DFT results

hybrid DFT (HSE06) gives zircon-type terbium chromate(V) (remark: 4f moments left out; the magnetic order is undecided) a magnetization M of 0.17 μB per atom.